ordered NaMg0.5Zn0.5Sb (P-4m2); PET-OMAD-S (machine-learned potential); frequency of the highest optical mode at Γ in the computed cell 245.4 cm^-1
LuAl (Pm-3m); PET-OMat-S (machine-learned potential); frequency of the highest optical mode at Γ in the computed cell 256.0 cm^-1
ordered Zn0.4Hg0.6S0.2Te0.8 (Cm); r²SCAN; frequency of the highest optical mode at Γ in the computed cell 289.3 cm^-1
ordered HfSb0.5As0.5Bi (P4mm); PET-OMat-S (machine-learned potential); frequency of the highest optical mode at Γ in the computed cell 173.4 cm^-1; excess enthalpy over a mechanical mixture of P4/nmm HfAsBi and P4/nmm HfSbBi 28.46 meV atom⁻¹
cesium copper vanadium sulfide CsCu2VS4 (Ama2); PET-OMAD-S+D3(BJ) (machine-learned potential); frequency of the highest optical mode at Γ in the computed cell 487.9 cm^-1
Ni3Ga intermetallic (Pm-3m); PET-OMat-S (machine-learned potential); frequency of the highest optical mode at Γ in the computed cell 283.2 cm^-1
SrCa2Se3 (Immm); r²SCAN; frequency of the highest optical mode at Γ in the computed cell 230.4 cm^-1
ordered Al2Hf0.5Zr0.5N2 (P2/m); rVV10 (remark: doubtful: the k-mesh, or the interpolation on it, may be too coarse); frequency of the highest optical mode at Γ in the computed cell 599.1 cm^-1
Al3GaPNAs2 (Cm); r²SCAN; frequency of the highest optical mode at Γ in the computed cell 542.5 cm^-1; excess enthalpy over a mechanical mixture of Cmm2 GaAl3N2As2 and Cmm2 GaAl3P2As2 27.35 meV atom⁻¹
Si6GeC5 (P31m); HSE; frequency of the highest optical mode at Γ in the computed cell 828.2 cm^-1; excess enthalpy over a mechanical mixture of P63mc SiC and P63mc SiGe 231.7 meV atom⁻¹
AgCuIn2S4 (I-4); r²SCAN; frequency of the highest optical mode at Γ in the computed cell 319.4 cm^-1
magnesium vanadium oxide MgVO2 (C2/m), -1% axial strain in the [100] direction; LC-ωPBE; frequency of the highest optical mode at Γ in the computed cell 591.6 cm^-1; largest on-site spin moment 2.372 μ_B; strain-induced change in total energy 0.816 meV atom⁻¹; tension-positive uniaxial stress -2.728 GPa
chalcopyrite GaAs0.5Sb0.5; HSE; frequency of the highest optical mode at Γ in the computed cell 256.7 cm^-1
ordered Mg0.5Hg0.5Te (P-4m2); WC; frequency of the highest optical mode at Γ in the computed cell 261.8 cm^-1; excess enthalpy over a mechanical mixture of F-43m HgTe and F-43m MgTe 16.21 meV atom⁻¹
rock-salt ZnO (Fm-3m); rev-vdW-DF2; frequency of the highest optical mode at Γ in the computed cell 503.4 cm^-1
calcium hafnium oxide (Cmcm); r²SCAN; frequency of the highest optical mode at Γ in the computed cell 742.5 cm^-1